DFT results

Task: estimate the transition-state theory on RPBE//r2SCAN+rVV10 result for the etch step (*Si)(*SiH)2SiH + HF(g) → (*Si)(*SiH)2SiF + H2(g) (HF replacing H) on Si(110) surface with each topmost Si atom bonded to one H atom (1.25 nm² cell) (remark: r2SCAN+rVV10 missed its lab check on barriers).
Answer: log10 of the rate of crossing the barrier in s⁻¹ (from the gas at 1 Torr, per free site, 25 °C) -20.5, log10 of the rate of crossing the barrier in s⁻¹ (from the gas at 1 Torr, per free site, 250 °C) -10.3 and log10 of the rate of crossing the barrier in s⁻¹ (from the gas at 1 Torr, per free site, 600 °C) -4.7

Q: What does transition-state theory on RPBE//r2SCAN+rVV10 give for the etch step (*O)2SiF2 + HBr(g) → (*O)SiBrF2 + *OH (HBr breaking the Si-O back bond; once the site has reacted with 1 HF) on OH-functionalized amorphous SiO2 at 4.1 OH/nm² (at the Si that starts bonded to F at 1.57, F at 1.58, O at 1.60 and O at 1.61 Å, whose 1.61 Å bond breaks, 1.45 nm² cell) (remark: r2SCAN+rVV10 missed its lab check on barriers; one patch of a glass that a learned potential made; one site of one small amorphous model; the surface is metastable, as it has a lower form)?
A: The log10 of the rate of crossing the barrier in s⁻¹ (from the gas at 1 Torr, per free site, 25 °C) is -21.5, the log10 of the rate of crossing the barrier in s⁻¹ (from the gas at 1 Torr, per free site, 250 °C) is -11.4 and the log10 of the rate of crossing the barrier in s⁻¹ (from the gas at 1 Torr, per free site, 600 °C) is -6.0.

Task: estimate the transition-state theory on rev-vdW-DF2//r2SCAN+rVV10 result for the reaction Si2H6(g) + H* → SiH3* + SiH4(g) (exchange with a surface group; the molecule's Si atom gives one of its own H atoms to the leaving group, and takes the surface's) at a surface Si atom on hydrogen-passivated silicon (001) 2×1 surface with one buried Ge atom just under the reaction site (2.36 nm² cell) (remark: not checked against measurements).
Answer: log10 of the rate of crossing the barrier in s⁻¹ (from the gas at 1 Torr, per free site, 400 °C) -8.5, log10 of the rate of crossing the barrier in s⁻¹ (from the gas at 1 Torr, per free site, 600 °C) -5.9, log10 of the rate of crossing the barrier in s⁻¹ (from the gas at 1 Torr, per free site, 800 °C) -4.3, log10 of the rate of crossing the barrier in s⁻¹ (from the gas at 1 Torr, per free site, 1000 °C) -3.1, log10 of the rate constant of crossing the barrier in s⁻¹ (from the adsorbed state, 400 °C) -0.3 and log10 of the rate constant of crossing the barrier in s⁻¹ (from the adsorbed state, 600 °C) 2.7

Task: estimate the transition-state theory on RPBE//r2SCAN+rVV10 result for the reaction SiHCl(g) + H* → SiH2Cl* (insertion in a surface bond) at a surface Si atom on H-terminated 4H-SiC(11-20) (1.07 nm² cell) (remark: not checked against measurements).
Answer: log10 of the rate of crossing the barrier in s⁻¹ (from the gas at 1 Torr, per free site, 1100 °C) 0.4, log10 of the rate of crossing the barrier in s⁻¹ (from the gas at 1 Torr, per free site, 1350 °C) 0.7 and log10 of the rate of crossing the barrier in s⁻¹ (from the gas at 1 Torr, per free site, 1600 °C) 0.9

Q: What does transition-state theory on rev-vdW-DF2//r2SCAN+rVV10 give for the etch step (*N)2(*NH)Si(NH2) + HF(g) → (*N)2(*NH)SiF + NH3(g) (HF replacing NH2) on (0001) surface of β-Si3N4 with 6.0 NH2 nm⁻² and 6.0 NH nm⁻² (1.50 nm² cell) (remark: r2SCAN+rVV10 missed its lab check on barriers)?
A: The log10 of the rate of crossing the barrier in s⁻¹ (from the gas at 1 Torr, per free site, 250 °C) is -1.8, the log10 of the rate of crossing the barrier in s⁻¹ (from the gas at 1 Torr, per free site, 600 °C) is -0.1, the log10 of the rate constant of crossing the barrier in s⁻¹ (from the adsorbed state, 25 °C) is -6.7, the log10 of the rate constant of crossing the barrier in s⁻¹ (from the adsorbed state, 250 °C) is 1.6 and the log10 of the rate constant of crossing the barrier in s⁻¹ (from the adsorbed state, 600 °C) is 5.9.

Task: estimate the transition-state theory on HSE06-D3(BJ)//r2SCAN+rVV10 with a ωB97M-V cluster correction result for the etch step (*Ge)2(*GeH)GeF + HCl(g) → (*Ge)2GeClF + *GeH2 (HCl breaking the Ge-Ge dimer bond) on dimerized Ge(100)-(2×1) with one terminal Ge-H bond per dimer atom (1.28 nm² cell) (remark: r2SCAN+rVV10 missed its lab check on barriers).
Answer: log10 of the rate of crossing the barrier in s⁻¹ (from the gas at 1 Torr, per free site, 25 °C) -18.9, log10 of the rate of crossing the barrier in s⁻¹ (from the gas at 1 Torr, per free site, 250 °C) -9.3, log10 of the rate of crossing the barrier in s⁻¹ (from the gas at 1 Torr, per free site, 600 °C) -4.0, log10 of the rate constant of crossing the barrier in s⁻¹ (from the adsorbed state, 25 °C) -14.6, log10 of the rate constant of crossing the barrier in s⁻¹ (from the adsorbed state, 250 °C) -2.9 and log10 of the rate constant of crossing the barrier in s⁻¹ (from the adsorbed state, 600 °C) 3.3